According to DFT-HSE06, Ge substituting for P in CsRbCd2P2 [P-3m1] (1 in 8) has a substitution energy of 1.6 eV.
According to DFT-r2SCAN, the Pt(Ti) defect in TiTlCs2Cl6 [Fm-3m] (1-in-4 replacement) has a lattice constant a of 10.89 Å and a change in volume per atom of -0.972 %.
According to PET-OMat-S (machine-learned potential), V6PdPtGe4 [Pm] has a volume of 14 Å³ per atom.
At the DFT-PBEsol level, NiRh2Ru7 [P3m1] shows an energy of formation of 0.0 eV per atom.
At the DFT-r2SCAN level, the neutral V(Fe) defect (site 6 of 6) in ZnFe14Ge [Cmmm] (32-atom host supercell) (remark: doubtful: the result may have an error that comes from the set-up or the analysis) shows a mean outward shift of the defect site's first shell of neighbours of -0.041 Å.
According to HISS, the Cu(Mg) defect in Ti3MgC [Pm-3m] (1-in-7 replacement) has a density of states within about 0.4 eV of the Fermi level of 0.396 states/eV per atom.
According to DFT (LDA), Zn substituting for In in delafossite AgInO2 [R-3m] (1 in 7) (remark: doubtful) has a net spin moment of the cell of 0.000 μB and a largest spin moment on one atom of 0.000 μB.
According to BEEF-vdW, a (010) slab of AlCdCuS3 [Cm] (slab thickness = 5.7 Å) has an ionization potential of 5.5 eV.